Q: What does r2SCAN give for Hf6Co5 (Immm)?
A: The electrons per atom (filled shells, Hf 5d) is 3.1, the band centre from the Fermi level (filled shells, Hf 5d) is -2.46 eV, the electrons per atom (filled shells, Co 3d) is 7.8 and the band centre from the Fermi level (filled shells, Co 3d) is -2.42 eV.

Q: What does r2SCAN give for monoclinic ZnNi2Ca8 (Cm, monoclinic)?
A: The states at the Fermi level per eV per atom of its element (Ca 3d) is 0.56, the states at the Fermi level per eV per atom of its element (Ni 3d) is 0.27 and the states at the Fermi level per eV per atom of its element (Zn 3d) is 0.004.

Task: estimate the r2SCAN result for trigonal YbAs2O6 (P-31m, trigonal).
Answer: states at the Fermi level per eV per atom of its element (Yb 5d) 0.007, states at the Fermi level per eV per atom of its element (Yb 4f) 2.70, states at the Fermi level per eV per atom of its element (As 4s) 0.035, states at the Fermi level per eV per atom of its element (As 4p) 0.001 and states at the Fermi level per eV per atom of its element (O 2p) 0.015

Task: estimate the HSE06 result for monoclinic SmNdBr3 (C2/m, monoclinic) (remark: 4f levels left out).
Answer: theoretical least direct gap 1.13 eV